At the SevenNet-l3i5 (machine-learned potential) level, tetragonal ZrTiAg (P4/mmm, No. 123) shows a ΔEf of -0.09 eV atom⁻¹.

According to MS-B86bl, cubic SrAg5 (F-43m, No. 216) has a ΔEf of -0.15 eV atom⁻¹.

At the DFT-HSE06 level, trigonal Mg3AuCu2 (P-3m1, No. 164) (remark: doubtful: it includes the strain energy of another functional's geometry) shows a ΔEf of -0.28 eV atom⁻¹.

According to PET-OMat-S (machine-learned potential), orthorhombic Cu2S3 (Fdd2, No. 43) has a ΔEf of -0.03 eV atom⁻¹.

At the r2SCAN-L level, hexagonal CuZnGa (P-62m, No. 189) (remark: doubtful: it includes the strain energy of another functional's geometry) shows a ΔEf of 0.01 eV atom⁻¹.

At the MACE-MPA-0 (machine-learned potential) level, orthorhombic Cr2MoSi (Ama2, No. 40) shows a ΔEf of -0.25 eV atom⁻¹.

At the DFT (LDA) level, MgTiRuIr (F-43m) shows a ΔEf of -0.54 eV atom⁻¹.

At the PET-OMAD-S (machine-learned potential) level, rhombohedral BAl6Sb6As (R3m, No. 160) shows a ΔEf of -0.01 eV atom⁻¹.